β-Si3N4(0001) with 6.0 NH2/nm² and 6.0 NH/nm², band of the rock of CH3 bonded to Si (mixed with the bend of NH bonded to two Si; the 3rd highest in wavenumber of 3 such; 2 modes per cell) at the reacting site after the step N-H* + SiMe3Cl → N-SiMe3* + HCl, cell area 1.5 nm²
functional: r2SCAN+rVV10
remark: such values missed their lab check in r2SCAN+rVV10; the product may have lower forms; less sure, as it couples to atoms that were held
ω_harm (intensity-weighted mean): 684 cm⁻¹
harmonic vibrational frequency upon H-to-D isotopic substitution: 542 cm⁻¹

a-SiO2 (4.1 OH/nm²), band of the bend of OH bonded to Si (the highest in wavenumber of 4 such; one mode per cell) at the reacting site before the step O-H* + SiMe2(NMe2)2 → O-SiMe(NMe2)2* + CH4, cell area 1.5 nm²
functional: r2SCAN+rVV10
remark: such values missed their lab check in r2SCAN+rVV10; one small patch, and a learned potential made the glass
ν̃_harm: 1142 cm⁻¹
harmonic vibrational frequency upon H-to-D isotopic substitution: 856 cm⁻¹

otherwise H-covered Si(001)-2×1, band of the twist of GeH2 bonded to two Si (mixed with the wag of GeH2 bonded to two Si; one mode per cell) at the reacting site before the step Cl* + H* → HCl(g) (with one atom from each of two neighbouring top atoms that aren't dimerised (SiH-Cl and GeH-H); each site atom also has an outer H), 2.4 nm² cell
functional: r2SCAN+rVV10
ν̃_harm: 574 cm⁻¹
harmonic vibrational frequency upon H-to-D isotopic substitution: 407 cm⁻¹

wurtzite ZnO (P63mc), Mg on Zn's site next to interstitial H, charge +1, Cs symmetry, local vibrational mode: the 3rd highest of 7 found about its light atoms, a bend or wag of H across its bond to O
functional: r²SCAN
ν_harm: 637 cm⁻¹
¹⁸O-labelled mode wavenumber in the harmonic approximation (label replacing one ¹⁶O at 0.97 Å from the H of the defect): 634 cm⁻¹

hydroxylated α-Al2O3(0001) surface with 15.3 bridging OH groups per nm², band of the symmetric C-H stretch of CH3 bonded to Si (2 modes per cell) at the reacting site after the step O-H* + SiMe2(NMe2)2 → O-SiMe2(NMe2)* + HNMe2, cell area 1.4 nm²
functional: r2SCAN+rVV10
remark: such values missed their lab check in r2SCAN+rVV10; the product may have lower forms
ω_harm (intensity-weighted mean): 3005 cm⁻¹
ν_anh (Morse estimate): 2877 cm⁻¹
harmonic vibrational frequency upon H-to-D isotopic substitution: 2159 cm⁻¹

hydroxylated monoclinic HfO2(-111), with 2.3 terminal OH and 2.3 bridging OH per nm², band of the C-F stretch of CF bonded to C and two F (mixed with the skeletal bend at C bonded to C and three F; one mode per cell) at the reacting site after the step OH* + CF3COOH → O2CCF3* + H2O, 1.3 nm² cell
functional: PBEsol
remark: such values missed their lab check in r2SCAN+rVV10; the product may have lower forms
ν̃_harm: 1174 cm⁻¹

gaseous ZnBrI⁺, doublet, cation of: bromoiodozinc
functional: ωB97X-D3(BJ)
mode 1 harmonic frequency (4 modes sorted low to high): 50 cm⁻¹
mode 2 harmonic frequency (4 modes sorted low to high): 56 cm⁻¹
mode 3 harmonic frequency (4 modes sorted low to high): 156 cm⁻¹
mode 4 harmonic frequency (4 modes sorted low to high): 390 cm⁻¹

(2×1)-reconstructed Ge(100) surface with each dimer capped by one OH and one H and all OH on the same side of the row, band of the O-H stretch of OH bonded to Ge (the lower in wavenumber of 2 such; one mode per cell) at the reacting site after the step O-H* + HfCl4 → O-HfCl3* + HCl, cell area 1.3 nm²
functional: rev-vdW-DF2
remark: the product may have lower forms
ν̃_harm: 3514 cm⁻¹